Calculated properties

a-Si10Sb16Te7.4S66.6 (at.%) was studied in HSE06 (remark: a learned potential made the glass; the network and its density may be an artifact of the potential), where its computed electronic gap not counting tail states equals 2.503 eV.
Within r²SCAN+rVV10, GeIrTe4 [C2/m] is found to have an Ir-site Vzz of 7.69 ×10²¹ V/m² and an EFG asymmetry (Ir) of 0.62.
a-Sb24Se76 (at.%) was studied in r2SCAN, where its static dielectric constant ε0 equals 14.204.
Within r²SCAN+rVV10, AuSn4As2 [P-1, no. 2] is found to have an Au-site Vzz of 5.62 ×10²¹ V/m², an EFG asymmetry (Au) of 0.83, a magnitude of the Au quadrupole coupling constant of 74.4 MHz and a highest nuclear quadrupole resonance frequency of gold of 41.2 MHz.
Zr4FeAg [P4/mcc, no. 124] was studied in r²SCAN + spin-orbit coupling, where its orbital moment of Fe for c-axis magnetisation equals 0.018 μB and its μ_orb of Fe (spins ∥ a) equals 0.020 μB.
Ba6Au2AsI3 [C2/m] was studied in r²SCAN+rVV10, where its Au-site Vzz equals 28.2 ×10²¹ V/m², its EFG asymmetry (Au) equals 0.18, its magnitude of the Au quadrupole coupling constant equals 373 MHz, its highest nuclear quadrupole resonance frequency of gold equals 187 MHz and its As-site Vzz equals 3.16 ×10²¹ V/m².
Within HSE06 + spin-orbit coupling, conduction electrons in 6H-ZnS [P63mc, no. 186] is found to have a Seebeck coefficient α for a doping density of 1e+18/cm³ at 900 K of -434 uV/K and a Seebeck coefficient α for a doping density of 1e+19/cm³ at 900 K of -242 uV/K.
Within r²SCAN with HSE06 band edges, an oxygen monovacancy in Cd2OSe [I-42d, no. 122] (in the growth environment that most promotes this defect) (remark: further charges may be stable) is found to have a defect formation energy at the valence band maximum (q = +2) of -1.25 eV, a defect formation energy at the valence band maximum (q = +1) of -0.44 eV and a defect formation energy at the valence band maximum (q = 0) of 0.39 eV.
Within r²SCAN + spin-orbit coupling, YCoZn [C2/m, no. 12] is found to have a μ_orb of Y (spins ∥ [0.05 0 1]) of -0.009 μB, a μ_orb of Co (spins ∥ [0.05 0 1]) of 0.077 μB and an orbital magnetic moment of yttrium with spins along the b axis of -0.009 μB.
Within r²SCAN with HSE06 band edges, chlorine at the oxygen position in sinoite (Si2ON2) (in the growth environment that most promotes this defect) (remark: further charges may be stable) is found to have a defect formation energy at the valence band maximum (q = +1) of -1.20 eV.
Within r2SCAN, LiPmSmZn [P4mm, no. 99] is found to have a formation energy of -0.14 eV atom⁻¹.
NaEuCoH6 [F-43m, no. 216] was studied in r²SCAN+U, where its Curie transition temperature equals 2.4 K, its mean-field critical temperature equals 3.1 K, its Curie–Weiss temperature equals 3.1 K, its spin-wave bandwidth equals 0.31 meV, its magnon stiffness constant D equals 0.93 meV Å² and its exchange stiffness equals 0.03 pJ/m.